DFT results

LaAuSn (P6₃mc), at the r2SCAN equilibrium geometry by DFT-PBEsol (remark: its Fermi surface is small, so slight doping could change this greatly) -> a-axis ρ₀λ figure of merit in the constant-mean-free-path approximation 153 ×10⁻¹⁶ Ω m², ρλ along the c axis at constant λ 299 ×10⁻¹⁶ Ω m², ρλ product (constant mean free path, from the direction-averaged conductivity) 183 ×10⁻¹⁶ Ω m²
Ni₂B (I4/mcm), at the r2SCAN equilibrium geometry by LAK -> a-axis ρ₀λ figure of merit in the constant-mean-free-path approximation 9.29 ×10⁻¹⁶ Ω m², ρλ along the c axis at constant λ 5.84 ×10⁻¹⁶ Ω m², ρλ product (constant mean free path, from the direction-averaged conductivity) 7.76 ×10⁻¹⁶ Ω m²
Zr₃Rh₅ (Cmcm), relaxed using the r2SCAN functional, b the shortest axis and a the longest by LAK -> a-axis ρ₀λ figure of merit in the constant-mean-free-path approximation 22.4 ×10⁻¹⁶ Ω m², b-axis ρ₀λ figure of merit in the constant-mean-free-path approximation 27.0 ×10⁻¹⁶ Ω m², ρλ along the c axis at constant λ 27.1 ×10⁻¹⁶ Ω m², ρλ product (constant mean free path, from the direction-averaged conductivity) 25.3 ×10⁻¹⁶ Ω m²
Pt2NiGe (Fmmm), r2SCAN structure, axes a < b < c by DFT-r2SCAN -> a-axis ρ₀λ figure of merit in the constant-mean-free-path approximation 52.8 ×10⁻¹⁶ Ω m², b-axis ρ₀λ figure of merit in the constant-mean-free-path approximation 41.8 ×10⁻¹⁶ Ω m², ρλ along the c axis at constant λ 48.5 ×10⁻¹⁶ Ω m², ρλ product (constant mean free path, from the direction-averaged conductivity) 47.2 ×10⁻¹⁶ Ω m²